First-principles data

| Formula | Space group | System | Method | Lowest optical phonon at the zone centre (negative if imaginary) [cm⁻¹] |
|---|---|---|---|---|
| BBr2MgO3RbZn | R3 | at the lattice parameters of KMgZnBO3Br2 | PBE0 | 31.38 |
| Ag3AsS4 | Pmn21 | - | PBEsol | 29.06 |